Computed values

Calculations on a (110)-oriented surface of PtCoFe (I4mm, No. 107) (d_slab = 7.6 Å) with HSEsol yield a vacuum work function of 4.7 eV.